Simulation summary

At the DFT (r2SCAN) level, EuDy2S4 (space group Pnma) shows a largest local spin moment inside an atomic sphere, neglecting the 4f moments of dysprosium of 6.84 Bohr magnetons and an energy difference E_non-AM − EAM between the most stable non-altermagnetic and altermagnetic orders of -0.4 meV per magnetic atom.